amorphous In-Ga mixed oxide with a molar In-to-Ga ratio of 1:5, O atom (bonded to 3 Ga; 3.01 Å from the defect) at an O vacancy holding one H (charge -1; as H on metal; the missing O was bonded to 4 Ga; nearest metals Ga at 1.4 Å, Ga at 1.8 Å, Ga at 2.3 Å, Ga at 2.5 Å and Ga at 3.3 Å)
functional: LAK on r2SCAN geometries
remark: such values missed their lab check; a learned potential made the glass; it may ionize in a larger cell; metals trap two of the electrons, and in HSE06 such forms are almost never as stable as charge +1
¹⁷O quadrupole coupling constant (C_Q): 4.58 MHz

amorphous Ga-Zn mixed oxide with a molar Ga-to-Zn ratio of 2:1, O atom (bonded to 3 Ga; 3.05 Å from the defect) at an O vacancy holding one H (charge +1; as H on metal; the missing O was bonded to 3 Ga; nearest metals Ga at 1.8 Å, Ga at 1.9 Å, Ga at 2.8 Å, Ga at 3.5 Å and Ga at 3.7 Å)
functional: r²SCAN
remark: such values missed their lab check; a learned potential made the glass; includes a lasting rearrangement of the glass; the sign means little, as η is near 1
¹⁷O quadrupole coupling constant (C_Q): 5.25 MHz
asymmetry parameter η of the electric field gradient tensor: 0.95

amorphous Ga-Zn mixed oxide with a molar Ga-to-Zn ratio of 5:1, O atom (bonded to 3 Ga at 1.84 to 1.87 Å), defect-free, quenched sample 6
functional: HSE06 on r2SCAN geometries
remark: such values missed their lab check; a learned potential made the glass
¹⁷O quadrupole coupling constant (C_Q): 5.56 MHz

amorphous In-Ga-Zn oxide (In:Ga:Zn = 1:2:1), O atom (bonded to 1 In and 2 Ga at 1.81 to 2.13 Å), defect-free, quenched sample 7
functional: r²SCAN
remark: such values missed their lab check; a learned potential made the glass
¹⁷O quadrupole coupling constant (C_Q): 5.88 MHz
asymmetry parameter η of the electric field gradient tensor: 0.39

amorphous In-Zn mixed oxide with a molar In-to-Zn ratio of 1:3, O atom (bonded to 3 In and 1 Zn; 3.85 Å from the defect) at interstitial H (charge +1; as a hydroxyl; nearest metals Zn at 2.4 Å, In at 2.5 Å, Zn at 2.5 Å, In at 2.6 Å and Zn at 3.0 Å)
functional: r²SCAN
remark: such values missed their lab check; a learned potential made the glass; the sign means little, as η is near 1
¹⁷O quadrupole coupling constant (C_Q): -1.80 MHz
asymmetry parameter η of the electric field gradient tensor: 0.94

amorphous In-Ga-Zn oxide (In:Ga:Zn = 10:1:1), O atom (bonded to 4 In; 3.08 Å from the defect) at interstitial H (charge +1; as a hydroxyl; nearest metals In at 2.4 Å, In at 2.6 Å, In at 2.7 Å, In at 2.8 Å and In at 3.1 Å)
functional: HSE06 on r2SCAN geometries
remark: such values missed their lab check; a learned potential made the glass; the sign means little, as η is near 1
¹⁷O quadrupole coupling constant (C_Q): -2.62 MHz

amorphous In-Ga mixed oxide with a molar In-to-Ga ratio of 1:2, O atom (neighbours Ga at 1.78 Å (which has 3 O), Ga at 1.88 Å (5 O), Ga at 2.01 Å (5 O); 2.45 Å from the defect) at an O vacancy holding one H (charge +1; as H on metal; the missing O was bonded to 2 Ga; nearest metals Ga at 1.8 Å, Ga at 2.0 Å, Ga at 2.7 Å, In at 3.3 Å and In at 3.6 Å)
functional: LAK on r2SCAN geometries
remark: such values missed their lab check; a learned potential made the glass
¹⁷O quadrupole coupling constant (C_Q): 3.96 MHz
asymmetry parameter η of the electric field gradient tensor: 0.62

amorphous In-Zn mixed oxide with a molar In-to-Zn ratio of 5:1, O atom (bonded to 3 In and 1 Zn; 3.69 Å from the defect) at interstitial H (charge -1; as H on metal; nearest metals In at 1.8 Å, In at 1.9 Å, In at 3.0 Å, In at 3.5 Å and Zn at 3.6 Å)
functional: LAK on r2SCAN geometries
remark: such values missed their lab check; a learned potential made the glass; usually not the lowest form at this charge
¹⁷O quadrupole coupling constant (C_Q): -1.94 MHz

amorphous oxide with a metal composition of In:Ga:Zn = 3:1:1, O atom (bonded to 3 In and 1 Zn; 3.93 Å from the defect) at interstitial H (charge +1; as a hydroxyl; nearest metals In at 2.6 Å, Ga at 2.7 Å, In at 2.7 Å, In at 2.8 Å and In at 2.8 Å)
functional: r²SCAN
remark: such values missed their lab check; a learned potential made the glass
¹⁷O quadrupole coupling constant (C_Q): -1.35 MHz
asymmetry parameter η of the electric field gradient tensor: 0.28

amorphous InGaZnO4 (a-InGaZnO4), O atom (bonded to 2 Ga and 1 Zn; 2.87 Å from the defect) at interstitial H (charge -1; as H on metal; nearest metals In at 1.8 Å, In at 2.2 Å, Zn at 2.4 Å, Ga at 3.1 Å and Ga at 3.3 Å)
functional: LAK on r2SCAN geometries
remark: such values missed their lab check; a learned potential made the glass; usually not the lowest form at this charge; includes a lasting rearrangement of the glass
¹⁷O quadrupole coupling constant (C_Q): 5.57 MHz

amorphous Ga-Zn mixed oxide with a molar Ga-to-Zn ratio of 1:5, O atom (bonded to 1 Ga and 3 Zn; 3.81 Å from the defect) at interstitial H (charge +1; as a hydroxyl; nearest metals Zn at 2.5 Å, Ga at 2.5 Å, Zn at 2.5 Å, Zn at 2.6 Å and Zn at 2.7 Å)
functional: HSE06 on r2SCAN geometries
remark: such values missed their lab check; a learned potential made the glass
¹⁷O quadrupole coupling constant (C_Q): -3.06 MHz